formula & space group & system & method & remark & result \\
\hline
HfZrO$_{4}$ & Pc, #7 & C$_\text{O}$-F$_\text{O}$ pair, polar orthorhombic phase, Hf and Zr in alternate (001) planes, charge 0, spin 1/2, on the O site with 1 Hf and 2 Zr at a mean 2.11 Å and the O site with 2 Hf and 2 Zr at a mean 2.19 Å, about C1 symmetry, nucleus: O with 2 Zr at 2.00 to 2.19 Å and 1 Hf at 2.16 Å, 2.81 Å from the atom with the most spin & PBEsol on HSE06 geometries & this charge is never the stable one & ¹⁷O isotropic hyperfine coupling constant -7.00 MHz; ¹⁷O anisotropic HFCC A$_{aniso}$ (A∥ = A$_{iso}$ + 2A_aniso) -3.52 MHz; ¹⁷O quadrupole coupling constant 1.23 MHz; Voronoi spin population of the atom 0.023 electrons \\
alpha-Al2O3 & R-3c & Y on Al's site next to interstitial O, charge +1, spin 1/2, about C1 symmetry, nucleus: O with 3 Al at 1.82 to 1.95 Å and 1 Y at 2.08 Å, 2.38 Å from the atom with the most spin & HSE06 & - & ¹⁷O isotropic hyperfine coupling constant -5.92 MHz; ¹⁷O anisotropic HFCC A$_{aniso}$ (A∥ = A$_{iso}$ + 2A_aniso) -4.77 MHz; ¹⁷O quadrupole coupling constant 2.89 MHz; asymmetry parameter of the electric-field-gradient (EFG) tensor 0.88; Voronoi spin population of the atom 0.024 electrons; net s-electron spin within the atom's projector augmented-wave sphere 0.001 electrons \\
HfO$_{2}$ & Pca2$_{1}$, #29 & F$_\text{O}$-Y$_\text{Hf}$ pair, charge -1, spin 1/2, on the O site with 3 Hf at a mean 2.10 Å, about C1 symmetry, nucleus: O with 3 Hf at 2.05 to 2.17 Å and 1 Y at 2.91 Å, 2.17 Å from the atom with the most spin & r2SCAN on HSE06 geometries & this charge is never the stable one; the electron may be partly the host's own; in a test radical the isotropic part was over 25% off the all-electron value & ¹⁷O isotropic hyperfine coupling constant -16.5 MHz; ¹⁷O anisotropic HFCC A$_{aniso}$ (A∥ = A$_{iso}$ + 2A_aniso) -5.79 MHz \\
monoclinic ZrO2 & P21/c & Pt on Zr's site, charge +1, spin 1/2, about C1 symmetry, nucleus: O with 1 Pt at 1.96 Å and 2 Zr at 2.06 to 2.18 Å, 2.71 Å from the atom with the most spin & r2SCAN on HSE06 geometries & in a test radical the isotropic part was over 25% off the all-electron value & ¹⁷O isotropic hyperfine coupling constant -5.70 MHz; ¹⁷O anisotropic HFCC A$_{aniso}$ (A∥ = A$_{iso}$ + 2A_aniso) -6.96 MHz \\
beta-Ga$_{2}$O$_{3}$ & - & Ca$_\text{Ga}$-Hf$_\text{Ga}$ pair, charge +1, spin 1/2, on the Ga site with 6 O at a mean 2.00 Å and the Ga site with 6 O at a mean 2.00 Å, about C1 symmetry, nucleus: O with 3 Ga at 1.86 to 1.95 Å, 2.75 Å from the atom with the most spin & DD-PBE0 on HSE06 geometries & - & ¹⁷O isotropic hyperfine coupling constant -9.02 MHz; ¹⁷O anisotropic HFCC A$_{aniso}$ (A∥ = A$_{iso}$ + 2A_aniso) -7.54 MHz; ¹⁷O quadrupole coupling constant 6.74 MHz; Voronoi spin population of the atom 0.040 electrons \\